Formula & Symmetry & Case & Method & Remark & Result \\
\hline
Cr2ZrO8 & P-3m1 & - & r²SCAN and r²SCAN+rVV10 & has imaginary modes & electronic contribution to the dielectric constant 4.51; ionic contribution to the dielectric constant 12.6; refractive index 2.12; n_max − n_min 0.271; below-gap reflectance 0.129; electronic polarizability 19.4 Å³ per formula unit \\
Li8N2Te & I4_1md & conduction-band electrons & r²SCAN with spin–orbit coupling & - & 600 K Seebeck coefficient when doped to 1e+18 carriers per cubic centimeter -682 μV/K; 600 K Seebeck coefficient when doped to 1e+19 carriers per cubic centimeter -483 μV/K; 600 K Seebeck coefficient when doped to 1e+20 carriers per cubic centimeter -288 μV/K; 600 K Seebeck coefficient when doped to 1e+21 carriers per cubic centimeter -112 μV/K \\